First-principles data

PET-MAD-S 1.6 (machine-learned potential) gives monoclinic NbWSe<sub>3</sub>S in Cm (remark: doubtful: it includes the strain energy of another functional's geometry) an energy of mixing from NbWS4 and NbWSe4 in the Pm structure of 0.864 meV/atom.